Computed values

DFT-HSE06 run on ScTa5 (C2/m) finished: near-Fermi-level density of states (DOS, window half-width ≈ 0.2 eV) = 0.955 states/eV per atom
HISS run on Co4IrZr (F-43m), +0.5% [001] uniaxial strain finished: near-Fermi-level density of states (DOS, window half-width ≈ 0.2 eV) = 0.235 states/eV per atom, spin polarization around the Fermi energy = -48.44 %, max. atomic spin moment ms = 2.243 μB